Pca2₁ HfO$_2$ with Sr on 3.12% and Nb on 6.25% of the cation sites, stress-free, one quasi-random Hf29Nb2SrO64 cell | r2SCAN (remark: not checked against measurements) | computed E$_g$ (counting any defect levels): 3.46 eV
Pt(111)/w-Al$_{0.67}$Sc$_{0.33}$N(0001)/Pt(111) capacitor in short circuit, 8 cation planes thick, ordered alloy with zigzag chains of the rarer cation, fcc Pt strained to fit the film, abrupt single-domain model, polarized from bottom to top, with one added N atom in the layer of cation plane 7 from the bottom, one per 55 Å², neutral cell | r2SCAN+rVV10 (remark: not checked against measurements) | added-N to nearest-Sc distance (relaxed): 2.09 angstrom | distance from the added N to the nearest N (after relaxation): 1.40 Å | added-N to nearest-Al distance (relaxed): 1.83 angstrom
amorphous SiO$_2$ surface carrying 4.1 × 10¹⁴ OH/cm², band of the torsion of OH bonded to Si (one mode per cell) at the reacting site after the step O-H* + O-MoOCl3* → (O)2MoOCl2* + HCl (earlier: MoOCl4 binds at O-H and loses Cl as HCl), 1.5 nm² cell | rev-vdW-DF2 (remark: not checked against measurements; one small patch, and a learned potential made the glass; the product may have lower forms; less sure, as it couples to atoms that were held) | infrared intensity I$_⊥$ (per cell, field perpendicular to the surface plane): 15 km/mol
amorphous In-Ga-Zn oxide (In:Ga:Zn = 3:1:1), In atom (with a share of the trapped electrons; neighbours O at 2.13, 2.19, 2.19 and 2.22 Å; nearest metal In at 3.01 Å; 1.68 Å from the defect) at an O vacancy (charge 0; the missing O was bonded to 3 In; nearest metals In at 1.7 Å, In at 1.9 Å, In at 2.0 Å, In at 3.6 Å and Zn at 3.7 Å) | LAK ΔSCF on r2SCAN geometries (remark: not checked against measurements; a learned potential made the glass) | In 3d core-level binding energy shift relative to the In average in the defect-free film: -0.09 eV
polar orthorhombic hafnia (space group Pca2$_1$, orthorhombic), Ta–La complex (Ta$_{\mathrm{Hf}}$–La$_{\mathrm{Hf}}$), charge -3, spin 1/2, about C1 symmetry, nucleus: O with 1 Ta at 2.00 Å, 1 Hf at 2.04 Å and 1 La at 2.45 Å, 2.0 Å from the atom with the most spin | r2SCAN on HSE06 geometries (remark: the electron may be partly the host's own) | electric quadrupole interaction constant eQV_zz/h of O-17: 1.95 MHz | site spin magnetisation (Voronoi-cell integration): 0.059 electrons
free-standing (111) slab of polar orthorhombic (Pca21) ZrO$_2$ with 6 cation layers, polar axis c, with 1 × (OH⁻ added on the positive face and H⁺ added on the negative face), doped with 1 Ge for Zr per 46 Å² cell, dopants in the middle layers | r2SCAN on r2SCAN+rVV10 geometries (remark: not checked against measurements) | Ge solution energy with rutile GeO$_2$ as reactant and monoclinic ZrO$_2$ as product: 1.078 eV per Ge
In$_2$O$_3$(111) (bixbyite, hydroxylated, bridging OH: 3.4 nm⁻²), O atom (in HO2; bonded to H and O, and to In of the surface) of the adsorbed product of the step OH* + H2O2 → OOH* + H2O, coverage 0.56 per nm² | HSE06 ΔSCF on r2SCAN+rVV10 geometries (remark: not checked against measurements; the product may have lower forms; less sure, as electrons probably drifted into a level that the hole pulls down) | O 1s core-level shift with respect to O bound to H and another O in gaseous H$_2$O$_2$: -2.58 eV
adsorbate-free NiAl(110), ordered monolayer of the phosphonic acid C6H7O3P (R-PO(OH)2 → RPO3* + H2, R = phenyl), 3.46 molecules per nm², 2 per cell | BEEF-vdW on rev-vdW-DF2 geometries (remark: not checked against measurements; the molecules pull a cation off the surface, and may etch it) | average reaction energy per adsorbate (uncoated surface and gas as reference, negative = favourable): -2.71 eV
amorphous In-Ga-Zn oxide (In:Ga:Zn = 1:3:6), Zn atom (with a share of the trapped electrons; neighbours O at 1.95, 2.06 and 2.10 Å; nearest metal Zn at 2.42 Å; 2.85 Å from the defect) at interstitial H (charge -1; as a hydroxyl; nearest metals Zn at 2.6 Å, Zn at 2.7 Å, Zn at 2.9 Å, Ga at 3.0 Å and In at 3.2 Å) | r2SCAN (remark: not checked against measurements; a learned potential made the glass; it may ionize in a larger cell; metals trap two of the electrons, and in HSE06 such forms are almost never as stable as charge +1; without the cell's charged background, about 0.2 eV higher per unit of positive charge; with the core hole its sign may differ) | Zn 1s binding energy shift without final-state effects, relative to the Zn average in the defect-free film: 0.63 eV | initial-state Zn 1s core-level shift (CLS) from the same atom's binding energy in the pristine structure: 0.54 eV
unsupported 6-cation-layer ZrO$_2$ (101) slab cleaved from the tetragonal P42/nmc phase, indexed on a 3.6 × 3.6 × 5.2 Å cell, bare, doped with 1 Ta for Zr and 1 N for O per 45 Å² cell, dopants in the second cation layer | r2SCAN+rVV10 (remark: not checked against measurements) | Ta substitution energy, monoclinic TaON in, monoclinic ZrO$_2$ out: 0.518 eV per Ta | doping-induced change in the vacuum level difference (dopant-side surface minus opposite surface): -0.81 eV
4H-SiC (space group P63mc), Nb on Si's site, 4H polytype, charge 0, spin 1/2, on the quasi-cubic site of Si, about C1 symmetry, nucleus: Si with 4 C at 1.86 to 1.89 Å, 3.21 Å from the atom with the most spin | PBEsol on HSE06 geometries (remark: not fully relaxed) | site spin magnetisation (Voronoi-cell integration): 0.021 electrons
otherwise H-covered Ge(001)-2×1, reaction SiHCl3(g) → SiHCl2* + Cl* (dissociative adsorption; SiHCl2 goes to the Ge atom and Cl to the B atom) at the two atoms of one dimer (bare Ge and bare B), 2.56 nm² cell | RPBE//r2SCAN+rVV10 (remark: not checked against measurements) | precursor-state adsorption energy before reaction (negative = bound): 0.34 eV | reaction energy ΔE, separated reactants → product, at the most favorable site found: -0.69 eV
the reaction SiH2Cl2* → SiH2Cl* + Cl* on Ni/Si-terminated NiSi(111) precovered with 1.9 Me-amd per nm², 1.54 nm² cell, Me-amd: N,N'-dimethylacetamidinate | harmonic transition-state theory on RPBE//rev-vdW-DF2 (remark: an adsorbed state may be short-lived; the search may have missed a lower arrangement of the layer; getting through the layer probably has a higher barrier; an earlier saddle may be higher) | log10 k$_f$(200 °C) in s⁻¹: 6.4 | log10 k$_f$(300 °C) in s⁻¹: 7.2 | log10 k$_f$(400 °C) in s⁻¹: 7.8
amorphous Ga-Zn mixed oxide with a molar Ga-to-Zn ratio of 1:1, O atom (neighbours Ga at 1.80 Å (which has 4 O), Zn at 1.88 Å (3 O), Zn at 1.93 Å (4 O); 2.96 Å from the defect) at an O vacancy holding one H (charge +1; as H on metal; the missing O was bonded to 2 Ga and 1 Zn; nearest metals Zn at 1.9 Å, Ga at 2.0 Å, Ga at 3.1 Å, Zn at 3.3 Å and Zn at 3.5 Å) | LAK on r2SCAN geometries (remark: such values missed their lab check; a learned potential made the glass) | nuclear quadrupole coupling constant C_Q of ¹⁷O: 4.18 MHz | asymmetry η$_Q$ of the quadrupole coupling tensor: 0.37
gallium arsenide, vacancy–Ga complex (V$_{\mathrm{As}}$–Ga$_{\mathrm{As}}$), charge -1 | r2SCAN (remark: such values missed their lab check; one k-point can split like atoms by about 0.3 eV) | initial-state As 3d BE shift vs. pristine bulk (one atom at 5.3 Å from the defect center, lower-valued of 2 distinct environments there): -0.34 eV | As 3d BE shift vs. defect-free bulk in the initial-state approximation (single atom 5.3 Å from the defect centre, higher-valued of 2 environments at this distance): -0.23 eV | As 3d XPS binding energy shift from the pristine host (initial-state approximation, one atom 5.9 Å away from the defect center): -0.17 eV
corundum (aluminum oxide), Ga–C complex (Ga$_{\mathrm{Al}}$–C$_{\mathrm{O}}$), charge +2, atom: Al with 5 O at 1.78 to 2.02 Å and 1 C at 2.05 Å, 2.0 Å from the defect | r2SCAN ΔSCF (remark: such values missed their lab check, which had only other elements) | Al 2p core-level binding energy shift from the defect-free crystal: 0.79 eV | initial-state term of ΔE$_B$(Al 2p) (defective minus perfect crystal): 0.97 eV | core-hole screening component of the aluminum 2p XPS chemical shift vs. the defect-free crystal: -0.18 eV
Pca2₁ HfO$_2$ with 6.25% Ca on cation sites, compensated by vacancies on 3.12% of O sites, (001) film at -2% biaxial strain, one quasi-random Hf30Ca2O62 cell, lowest unconstrained path found for polarization reversal in 32 formula units | PBEsol (remark: not checked against measurements; the path passes a structure below both polar states) | energy barrier for polarization reversal: 25.9 meV per formula unit
Zn$_2$SnO$_4$ (P$_{4122}$):Zr_Zn 6.25%, 1.5×10²¹ cm⁻³, periodic array of neutral dopants, site beside 6 O, at the undoped r2SCAN lattice, site symmetry 2, no spin-orbit coupling | TASK on r2SCAN geometries (remark: the same calculation in HSE06 missed its lab check; another form is close in energy, and other methods may prefer it) | increase in the optical gap ΔE$_g$,opt (undoped host, rigid bands, equal electron density): 1.800 eV | Drude effective mass of the dopant-free host with as many conduction electrons, modelled with rigid bands: 0.619 m_0 | unscreened intraband plasma energy ħω_p of the dopant-free host with the Fermi level rigidly shifted to the same electron density: 2.62 eV
transition state of the gas-phase ligand metathesis of IrCl(CO)$_3$ with Al(C$_2$H$_5$)$_3$ yielding Ir(C$_2$H$_5$)(CO)$_3$ and Al(C$_2$H$_5$)$_2$Cl, singlet path | ωB97X-D3(BJ) | breaking Ir–Cl bond length: 2.47 angstrom | Mayer bond order (MBO) of the Ir–Cl bond being broken: 0.46 | breaking Al–C bond length: 2.19 angstrom | Mayer bond order (MBO) of the Al–C bond being broken: 0.68 | distance between the Ir and C atoms of the bond being made: 2.35 angstrom | BO_Mayer(Ir–C) of the forming bond: 0.32
hydrogen interstitial defect in amorphous In-Si-Zn oxide of metal composition In:Si:Zn = 3:1:2, 145-atom sample no. 5 | DD-PBE0 (remark: a learned potential made the glass; the activation energy is too high, to judge by measurements on In-Ga-Zn oxides) | long-range diffusion barrier relative to the most stable site, q = +1: 1.32 eV
adsorbate-free TiN(100), one impact of a neutral 5 eV O atom, incident along the normal, aimed at a point 0.1 Å from the highest Ti atom, on a line that passes 0.10 Å from Ti 0.2 Å below the top and 0.10 Å from N 2.2 Å below the top, slab at 0 K | r2SCAN molecular dynamics (remark: not checked against measurements; the total energy wasn't well conserved; one trajectory, not a mean) | final kinetic energy of the scattered O atom: 2.59 eV | final-to-initial energy ratio of scattered O: 51.9 %
monoclinic gallium(III) oxide, N–Li complex (N$_{\mathrm{O}}$–Li$_{\mathrm{Ga}}$), charge 0, spin 1/2, on the O site with 3 Ga at a mean 1.91 Å and the Ga site with 6 O at a mean 2.00 Å, about C1 symmetry, nucleus: O with 3 Ga at 1.83 to 1.99 Å, 2.63 Å from the atom with the most spin | DD-PBE0 on HSE06 geometries | a$_{iso}$(¹⁷O): -7.11 MHz | ¹⁷O anisotropic HFCC A$_{aniso}$ (A∥ = A$_{iso}$ + 2A_aniso): -3.89 MHz | electric quadrupole interaction constant eQV_zz/h of O-17: 5.09 MHz | site spin magnetisation (Voronoi-cell integration): 0.021 electrons
polar orthorhombic (Pca21) HfO2 with Sc on 9.38% of the cation sites and V on 9.38% of the cation sites, stress-free, one quasi-random Hf26Sc3V3O64 cell, single domain, axis 1 the long one and 3 along the polarization as counted from fluorite | LDA (remark: not checked against measurements) | elastic stiffness C$_{11}$: 318 GPa | elastic stiffness C$_{22}$: 352 GPa | elastic stiffness C$_{33}$: 360 GPa | elastic stiffness C$_{23}$: 116 GPa | elastic stiffness C$_{13}$: 88 GPa | elastic stiffness C$_{12}$: 107 GPa
gaseous NiFCl, name: chlorofluoronickel | binary-encounter-Bethe (BEB) theory on G0W0 levels//ωB97X-D3(BJ) (remark: not checked against measurements) | 200 eV total electron ionisation (EI) cross-section: 6.54 Å² | 500 eV total electron ionisation (EI) cross-section: 4.37 Å² | 1000 eV total electron ionisation (EI) cross-section: 2.82 Å²
titanium (space group P6$_3$/mmc, hexagonal), Cl interstitial migration, at the highest saddle for diffusion within the (001) plane, Cl next to 6 Ti, host Ti displaced off the lattice sites | r2SCAN | Bader charge on Cl: -1.36 e | Bader atomic volume of chlorine: 17.9 Å3
O$_2$ interstitial in melt-quenched amorphous InGaZnO$_4$ (quench rate: 3 K/ps), mean over sites beside voids | HSE06 (relaxed in HSE06) + transition-state theory with r2SCAN prefactors (remark: a learned potential made the glass; not checked against measurements; it may sooner change its charge at most sites; a lower hop is often missed; one hop doesn't show how mobile it is) | common logarithm of the O$_2$ jump rate over the lowest barrier, per second, 100 °C, charge state 0: -10.7 | common logarithm of the O$_2$ jump rate over the lowest barrier, per second, 250 °C, charge state 0: -4.2 | common logarithm of the O$_2$ jump rate over the lowest barrier, per second, 400 °C, charge state 0: -0.6
ditantalum nitride (space group P-31m, trigonal), vacancy-mediated migration of Fe, on Ta's site, paired with a vacancy of Ta | r2SCAN (remark: this method missed its lab check) | Q at fixed vacancy concentration: 2.97 eV
Pca2₁ HfO$_2$ with 6.25% Nd on cation sites, compensated by vacancies on 1.56% of O sites, (001) film at 0% biaxial strain, one quasi-random Hf30Nd2O63 cell | r2SCAN+rVV10 (remark: not checked against measurements) | unit-cell parameter a: 5.258 angstrom | b-axis lattice constant: 5.041 angstrom | lattice parameter c: 5.083 angstrom
In3AlAs4 (space group P-43m), Sr on In's site, an ordered alloy, in the growth that favours it most, with chemical potentials relative to the elements of -2.61 eV for Sr and -0.61 eV for In | r2SCAN+rVV10 with HSE06 band edges (remark: not checked against measurements) | defect formation energy of the +1 charge state for E$_F$ at the valence band edge: 2.42 eV | defect formation energy of the 0 charge state for E$_F$ at the valence band edge: 2.40 eV | defect formation energy of the -1 charge state for E$_F$ at the valence band edge: 2.79 eV | formation energy (E$_F$ = E$_g$/2): 2.27 eV
Ta$_5$N$_6$ (space group P6$_3$/mcm, hexagonal), Cd interstitial migration | r2SCAN (remark: not checked against measurements; the ideal crystal is unstable in this method; may be a little too low, as the path may rely on the cell's periodic images) | E$_m$ in the (001) plane: 4.38 eV | upper bound on the 3D migration barrier: 8.75 eV | dissolution energy of Cd at the rate-limiting saddle point (reference: bulk cadmium): 8.66 eV
silicon, Sn–Pt complex (Sn$_{\mathrm{Si}}$–Pt$_{\mathrm{Si}}$), charge -1, spin 1/2, about C1 symmetry, nucleus: Si with 1 Pt at 2.31 Å and 3 Si at 2.32 to 2.38 Å, 2.31 Å from the atom with the most spin | PBEsol on HSE06 geometries (remark: not a gapped ground state in this method; sensitive to the k-mesh) | site spin magnetisation (Voronoi-cell integration): 0.061 electrons
gas-phase oxidative addition Pt(CH3)2(cod) + SiH2Cl2 → Pt(SiH2Cl)(CH3)2(cod)Cl, cod: 1,5-cyclooctadiene | ωB97X-D3(BJ) | ΔS‡ (298 K, 1 bar, singlet path, relative to separated reactants): -173.6 J/(mol K) | ΔZPE‡ (singlet path, relative to separated reactants): 4.7 kJ/mol